MnFeTi(PO4)3 in R3c by r2SCAN+U -> effective mass of electrons 45.00 m0
CdV2O(PO4)2 in Pnma by HSE06 -> calculated direct band gap 2.61 eV